DFT results

optB88-vdW run on 1T-PtSe2 (remark: doubtful: it relaxed to a cell whose proportions differ from the given one's by over 8%) finished: lowest q = 0 optical phonon frequency ν_opt (minus sign if imaginary) = 160.4 cm-1
MACE-MPA-0 (machine-learned potential) run on Bi2TiAlO6 in #146 finished: K0 = 114 GPa
PBE+D3(BJ) run on SnMoS4 in #187 (remark: doubtful: the cell is unstable against strain in DFT) finished: elastic stiffness c11 = 183.0 GPa, elastic stiffness c12 = 57.16 GPa, elastic stiffness c13 = 9.43 GPa, elastic stiffness c33 = 49.26 GPa, elastic stiffness c44 = -5.75 GPa
DFT (r2SCAN) run on MnTe in P63/mmc finished: maximum atom-resolved spin moment = 4.133 μ_B [observed: ordered moment = 5 μB (NiAs type, for Mn)]
DFT (PBEsol) run on PdAu5Al6 in #12 finished: volume = 16.2 Å3/atom
DFT (PBE) run on zinc-blende CdS in #216, [111] axis strained by +1.5%, remaining dimensions unchanged finished: mean nearest-neighbour (NN) spacing = 2.573 Å, minimum distance from Cd to its nearest neighbors = 2.573 Å, longest Cd–neighbour distance in the first coordination sphere = 2.580 Å
rev-vdW-DF2 run on InBN2 in #189 finished: ΔHf = -0.14 eV per atom
SevenNet-l3i5 (machine-learned potential) run on TiV2MoN4 in #164, P-3m1-ordered, unlike-pair fraction 9% finished: G_VRH = 68.83 GPa, Hill-averaged Young's modulus = 188.6 GPa, highest phonon frequency at q = 0 for the cell used in the calculation = 641.0 cm-1, energy difference ΔE with respect to the P3m1 arrangement having 9% dissimilar-atom pairs = 2.876 meV/atom, νH = 0.370, longitudinal acoustic velocity (polycrystalline average) = 7.126 km/s
LAK run on Hf3Se4Te2 in #164 (remark: doubtful: it includes the strain energy of another functional's geometry) finished: ΔHf = -1.22 eV per atom
SevenNet-l3i5 (machine-learned potential) run on Cr3Fe3Ge2 in #38 finished: lowest q = 0 optical phonon frequency ν_opt (minus sign if imaginary) = 55.71 cm-1
DFT (LDA) run on HfW2TiO8 in Cmm2, +1.5% biaxial strain in the (001) plane finished: computed E_gap = 0.00 eV
SevenNet-l3i5 (machine-learned potential) run on HfTiNbN3 in I4mm, -0.5% uniaxial strain along [110] finished: total energy per atom referenced to zero strain = 0.336 meV/atom, stress along the uniaxial loading direction (positive for tension) = -2.041 GPa
DFT (r2SCAN) run on beta1-NiZn (remark: doubtful: it includes the strain energy of another functional's geometry) finished: total energy with respect to the CsCl structure type = -13.52 meV/atom
DFT (LDA) run on MnZrO3 in #161 finished: maximum atom-resolved spin moment = 4.532 μ_B
DFT (PBE) run on BeCo2O3 in #44 (remark: not the ground state) finished: ρ = 4.973 g/cm3, mean nearest-neighbour (NN) spacing = 1.749 Å, a-axis lattice constant = 2.851 Å, b lattice parameter = 9.165 Å, cell length c = 4.469 Å, mean distance between the cobalt site and the 4 closest atoms = 1.963 Å
DFT (PBEsol) run on NbSiC2 in #156, uniaxial strain ∥ [11-20]: +1% finished: a-axis lattice constant = 3.206 Å, cell length c = 21.68 Å, ρ = 4.961 g/cm3, mean nearest-neighbour (NN) spacing = 1.963 Å, minimum distance from C to its nearest neighbors = 1.895 Å, longest C–neighbour distance in the first coordination sphere = 2.163 Å
PW91 run on Mo2SeS3, isolated sheet, biaxial strain ε∥ = +0.8% finished: directionally averaged hole effective mass (harmonic mean) = 0.424 m₀
r²SCAN+D3(BJ) run on ZrMoS4 in #187 (remark: doubtful) finished: density of states within about 0.2 eV of the Fermi energy = 0.146 states/eV per atom
DFT (PBE) run on CuPt-ordered GaAlAs2 in #160 finished: a-axis lattice constant = 4.058 Å, cell length c = 19.87 Å, ρ = 4.336 g/cm3, mean nearest-neighbour (NN) spacing = 2.482 Å
WC run on Pt2AuAg in #12, strained +1.12% in shear between [100] and [010] finished: density of states within about 0.2 eV of the Fermi energy = 0.478 states/eV per atom
r²SCAN+rVV10 run on Sr2RuO4 in #69 finished: density of states within about 0.4 eV of the Fermi energy = 0.466 states/eV per atom
LAK run on Sb4Ga3BN8 in #6 finished: computed E_gap = 0.00 eV
DFT (r2SCAN) run on TaNbP2 in #44, under biaxial strain of -2.4% in the (010) plane (remark: without LO-TO splitting) finished: highest optical phonon frequency at Γ = 415 cm-1
LAK run on Sn4Ge4Te9S3 in #1 (remark: doubtful: it includes the strain energy of another functional's geometry) finished: ΔHf = -0.15 eV per atom